Computed values

formula & space group & method & remark & result \\
\hline
ZnCu$_3$O$_4$ & Cm & DFT (r2SCAN) & - & net magnetic moment 0.03 μB per atom \\
CaTi5Ag & R3m & DFT (r2SCAN) & the magnetic order is undecided & largest atomic moment 1.27 μB; magnetisation 0.26 T; size of the spin polarisation at Fermi level 30 % \\